Cd$_{4}$ZnS$_{5}$ (R3m); GGA-PBEsol; lowest optical phonon at the zone centre (negative if imaginary) 30.04 cm⁻¹
MnHfF$_{6}$ (R-3); GGA-PBEsol; lowest optical phonon at the zone centre (negative if imaginary) 17.47 cm⁻¹